DFT results

Within r²SCAN, an O atom (bonded to 3 In and 1 Ga at 1.90 to 2.38 Å) in In-Ga-Zn oxide (amorphous, 3:2:1 metal atomic ratio) (quenched structure 2, no defects) (remark: such values missed their lab check; a learned potential made the glass) is found to have a quadrupole coupling C_Q of ¹⁷O of -3.25 MHz and a field-gradient asymmetry η of 0.25.
Within r²SCAN, an O atom (bonded to 4 In; 3.50 Å from the defect) at an O vacancy (charge +2; the missing O was bonded to 3 In; nearest metals In at 2.1 Å, In at 2.2 Å, In at 2.6 Å, In at 2.7 Å and Zn at 3.6 Å) in In-Ga-Zn oxide (amorphous, 3:1:2 metal atomic ratio) (remark: such values missed their lab check; a learned potential made the glass) is found to have a quadrupole coupling C_Q of ¹⁷O of -2.50 MHz and a field-gradient asymmetry η of 0.62.
Within LAK on r2SCAN geometries, an O atom (bonded to 3 Ga; 3.69 Å from the defect) at interstitial H (charge -1; as H on metal; nearest metals Ga at 1.5 Å, Ga at 2.8 Å, Ga at 3.1 Å, Ga at 3.3 Å and In at 3.4 Å) in amorphous indium-gallium oxide (1:5 In:Ga) (remark: such values missed their lab check; a learned potential made the glass; usually not the lowest form at this charge) is found to have a quadrupole coupling C_Q of ¹⁷O of 5.19 MHz.
An O atom (bonded to 3 Ga; 3.12 Å from the defect) at an O vacancy holding one H (charge +1; as H on metal; the missing O was bonded to 3 Ga; nearest metals Ga at 1.8 Å, Ga at 2.0 Å, Ga at 2.9 Å, Ga at 3.0 Å and Ga at 3.4 Å) in a-Ga₂O₃ was studied in r²SCAN (remark: such values missed their lab check; a learned potential made the glass), where its quadrupole coupling C_Q of ¹⁷O equals 6.25 MHz and its field-gradient asymmetry η equals 0.38.
An O atom (bonded to 1 In, 2 Ga and 1 Zn at 1.93 to 2.28 Å) in amorphous InGaZnO₄ cooled from the melt at 3 K/ps (quenched structure 3, no defects) was studied in HSE06 on r2SCAN geometries (remark: such values missed their lab check; a learned potential made the glass), where its quadrupole coupling C_Q of ¹⁷O equals 3.63 MHz.
Within r²SCAN, an O atom (bonded to 2 In and 1 Ga at 1.85 to 2.09 Å) in In-Ga-Zn oxide (amorphous, 4:1:1 metal atomic ratio) (quenched structure 4, no defects) (remark: such values missed their lab check; a learned potential made the glass) is found to have a quadrupole coupling C_Q of ¹⁷O of 5.93 MHz and a field-gradient asymmetry η of 0.22.
An O atom (bonded to 3 In and 1 Zn at 2.15 to 2.39 Å) in In-Ga-Zn oxide (amorphous, 1:1:4 metal atomic ratio) (quenched structure 4, no defects) was studied in HSE06 on r2SCAN geometries (remark: such values missed their lab check; a learned potential made the glass), where its quadrupole coupling C_Q of ¹⁷O equals 1.57 MHz.
An O atom (bonded to 2 In and 2 Zn; 3.66 Å from the defect) at interstitial H (charge -1; as H on metal; nearest metals Zn at 1.7 Å, In at 1.9 Å, In at 3.0 Å, In at 3.3 Å and Ga at 3.4 Å) in In-Ga-Zn oxide (amorphous, 3:1:1 metal atomic ratio) was studied in LAK on r2SCAN geometries (remark: such values missed their lab check; a learned potential made the glass; usually not the lowest form at this charge), where its quadrupole coupling C_Q of ¹⁷O equals -2.88 MHz.
Within HSE06 on r2SCAN geometries, an O atom (bonded to 2 In, 1 Ga and 1 Zn at 1.88 to 2.23 Å) in amorphous In-Ga-Zn oxide (In:Ga:Zn = 2:2:1) (defect-free, quenched sample 5) (remark: such values missed their lab check; a learned potential made the glass) is found to have a quadrupole coupling C_Q of ¹⁷O of 2.29 MHz.
An O atom (bonded to 4 In; 3.22 Å from the defect) at an O vacancy (charge +2; the missing O was bonded to 3 In; nearest metals In at 2.0 Å, In at 2.3 Å, In at 2.7 Å, In at 3.2 Å and In at 3.3 Å) in amorphous indium-zinc oxide (5:1 In:Zn) was studied in r²SCAN (remark: such values missed their lab check; a learned potential made the glass), where its quadrupole coupling C_Q of ¹⁷O equals -3.01 MHz and its field-gradient asymmetry η equals 0.69.
Within r2SCAN with semicore states, an O atom (bonded to 1 In and 3 Zn at 1.94 to 2.26 Å) in amorphous indium-zinc oxide (1:2 In:Zn) (quenched structure 1, no defects) (remark: such values missed their lab check; a learned potential made the glass) is found to have a quadrupole coupling C_Q of ¹⁷O of 3.08 MHz.
Within HSE06 on r2SCAN geometries, an O atom (bonded to 3 In; 3.72 Å from the defect) at interstitial H (charge -1; as a hydroxyl; nearest metals Zn at 2.4 Å, In at 2.5 Å, In at 2.5 Å, In at 2.6 Å and In at 2.9 Å) in In-Ga-Zn oxide (amorphous, 2:3:1 metal atomic ratio) (remark: such values missed their lab check; a learned potential made the glass; metals trap two of the electrons, and in HSE06 such forms are almost never as stable as charge +1; includes a lasting rearrangement of the glass) is found to have a quadrupole coupling C_Q of ¹⁷O of 6.64 MHz.